Al1 P1 S3 Se1 [P1, No. 1] was studied in HSE06, where its calculated band gap equals 3.08 eV.
B1 Ca1 N1 Pd1(100) surface [P4/nmm, No. 129] (13.1 Å thin film) was studied in HSE06, where its calculated band gap equals 0.31 eV.